Compound, Space group, Theory, Remark, Shortest interatomic distance d_min [angstrom]
W5Cr, C2/m, r2SCAN, -, 2.677
Ca2FeN2, C2/m, PBEsol, not the ground state, 1.787
Mn2VS4, C2/m, r2SCAN, -, 2.399
Hf2CuGe, P2_1/m, PBEsol, -, 2.412
Sr2ZnAl3, Cm, r2SCAN, -, 2.718
V2IrTe6, C2/m, r2SCAN, -, 2.661
Cs2SnZn2Te4, C2/m, HSE06, -, 2.603
MnZrS3, P2_1/m, PBEsol, -, 2.383